Within r2SCAN, Bi2W3O10(TeO3)2 (C2/c) is found to have an elastic constant (C11) of 92.6 GPa, an elastic constant (C12) of 29.6 GPa, an elastic constant (C13) of 23.6 GPa, an elastic constant (C22) of 137 GPa, an elastic constant (C23) of 45.1 GPa and an elastic constant (C33) of 103 GPa.